Computed values

Calculations on monoclinic Co₂Pt₂PdNi in C2/m, No. 12 (+0.5% biaxial strain parallel to (001)) with BLYP yield an electronic DOS in a window of about ±0.2 eV centered on the Fermi energy of 1.107 states/eV per atom, an electron spin polarization in an energy window around E_F of -63.15 % and a highest spin magnetic moment among all atomic sites of 1.904 μ_B.
With optB88-vdW, we obtain for trigonal NbSbCl in P3m1, No. 156 an electronic DOS in a window of about ±0.2 eV centered on the Fermi energy of 0.575 states/eV per atom and an average v_F of 4.017 10⁵ m/s.
With DFT (PBE), we obtain for Pd4Ni3 in R-3m (+3% biaxial strain in the (0001) plane) an electronic DOS in a window of about ±0.2 eV centered on the Fermi energy of 1.517 states/eV per atom, an electron spin polarization in an energy window around E_F of -70.36 % and a highest spin magnetic moment among all atomic sites of 0.910 μ_B.
Calculations on orthorhombic SrTaNb₂O₆ in Amm2, No. 38 (under uniaxial strain of -1.6% in the [001] direction) with DFT-LDA yield an electronic DOS in a window of about ±0.2 eV centered on the Fermi energy of 0.322 states/eV per atom, a strain energy E_s of 3.022 meV/atom and a uniaxial stress (+ tensile, − compressive) of -4.606 GPa.
Calculations on BaSrHgAs2 in P3m1 (+4.5% uniaxial strain along [1-100]) with DFT (PBEsol) (remark: doubtful) yield an electronic DOS in a window of about ±0.2 eV centered on the Fermi energy of 0.131 states/eV per atom.
Calculations on monoclinic Co₂Ag₃Cu in P2/m, No. 10 with WC yield an electronic DOS in a window of about ±0.2 eV centered on the Fermi energy of 0.900 states/eV per atom, an electron spin polarization in an energy window around E_F of -66.40 % and a highest spin magnetic moment among all atomic sites of 1.686 μ_B.
With r2SCAN meta-GGA, we obtain for cubic NiSc in Pm3̄m, No. 221 (at the lattice parameters of NiTi) an electronic DOS in a window of about ±0.2 eV centered on the Fermi energy of 0.542 states/eV per atom, an average v_F of 6.998 10⁵ m/s and a highest spin magnetic moment among all atomic sites of 0.000 μ_B.
With DFT (PBEsol), we obtain for rhombohedral Ga₄AlAs₂Sb₃ in R3m, No. 160 (remark: doubtful) an electronic DOS in a window of about ±0.2 eV centered on the Fermi energy of 0.030 states/eV per atom.
With PBE+D3(BJ), we obtain for orthorhombic AuBiH₄ in Cmmm, No. 65 an electronic DOS in a window of about ±0.2 eV centered on the Fermi energy of 0.244 states/eV per atom.
Calculations on orthorhombic CdSnHg₂Se₄ in Pmmm, No. 47 (-1.5% biaxial strain parallel to (001)) with vdW-DF-cx (remark: doubtful: the k-mesh, or the interpolation on it, may be too coarse) yield an electronic DOS in a window of about ±0.2 eV centered on the Fermi energy of 0.185 states/eV per atom.
Calculations on Co2PtNi in Pmmm with DFT-LDA yield an electronic DOS in a window of about ±0.2 eV centered on the Fermi energy of 1.182 states/eV per atom, an average v_F of 2.790 10⁵ m/s, an electron spin polarization in an energy window around E_F of -68.59 % and a highest spin magnetic moment among all atomic sites of 1.711 μ_B.
With DFT (PBEsol), we obtain for hexagonal NiSe in P6₃/mmc, No. 194 an electronic DOS in a window of about ±0.2 eV centered on the Fermi energy of 0.628 states/eV per atom and an average v_F of 4.183 10⁵ m/s.